According to DFT-r2SCAN, Be2PdS3 (P4_2/mmc, No. 131) has a mass density of 3.85 g/cm³, a signed distance to the hull of all other phases (positive above) of 22 meV/atom and an E_coh per atom of 4.38 eV atom⁻¹.